Computed values

According to r2SCAN+rVV10, Sc4SeTe5 (R-3m) has a density of 5.188 g/cm³, a mean distance to the nearest neighbour of 2.850 Å, a lattice constant a of 4.060 Å, a lattice constant c of 60.33 Å and a mean distance from the Sc site to its 6 nearest neighbours of 2.891 Å.
According to r2SCAN, YAlWO6 (P312) has a density of 6.212 g/cm³, a mean distance to the nearest neighbour of 1.947 Å, a lattice constant a of 5.009 Å, a lattice constant c of 4.868 Å and a mean distance from the Y site to its 6 nearest neighbours of 2.297 Å.
According to HSE06, ZnTeO4 (P2/c) has an energy of formation of -1.1 eV/atom.
At the LDA level, IrGe (P63/mmc) (at the lattice parameters of IrSn) shows a density of states within about 0.2 eV of the Fermi level of 0.503 states/eV per atom and a mean Fermi velocity of 6.020 10⁵ m/s.
According to r2SCAN+D3(BJ), Na2TlNbO4 (I-42m) (-3% biaxial strain in the (001) plane) (remark: without LO-TO splitting) has a top optical phonon of 818 cm-1.
At the HISS+SOC level, Cu7Ge (Fm-3m) (+1.5% shear strain between [110] and [001]) shows a computed band gap of 0.0 eV.
At the LDA level, Ag2CdVTe4 (I-42m) (remark: doubtful: it includes the strain energy of another functional's geometry) shows an energy of formation of 0.0 eV/atom.
At the HISS level, MgPt5 (Cmmm) (+0.75% uniaxial strain along [100]) shows a volume of 15 Å³/atom.
According to PBEsol, MnP-type CoP has a phonon-limited resistivity at 300 K of 28 μΩ cm.
According to PBEsol, Mg5ZnO6 (P-6m2) has an onset of strong absorption (10 per μm) of 4.234 eV, a reflectance at 589 nm of 9.370 %, a refractive index at 589 nm of 1.882, an extinction coefficient at 589 nm of 0.000, a refractive index at 193 nm of 1.973 and an extinction coefficient at 193 nm of 0.428.
At the PBEsol level, Ba2Ag6AlGa3 (P-6m2) (remark: without LO-TO splitting) shows a top optical phonon of 255 cm-1.
According to SCAN, KNa2Sb (Fm-3m) has a volume of 28 Å³/atom.